DFT results

| Compound | Case | Functional | Interatomic distance R(Ta-C) of the cleaving bond [Å] | Ta-C Mayer bond order (breaking bond) | Interatomic distance R(H-N) of the cleaving bond [Å] | H-N Mayer bond order (breaking bond) | Forming Ta–N bond length [Å] | BO_Mayer(Ta–N) of the forming bond |
|---|---|---|---|---|---|---|---|---|
| first-order saddle point on the gas-phase protolysis pathway from Ta(CH3)2(NH2)Cl2 + NH3 to Ta(CH3)(NH2)2Cl2 + CH4 | singlet path | ωB97X-D3(BJ) | 2.49 | 0.53 | 1.31 | 0.40 | 2.17 | 0.70 |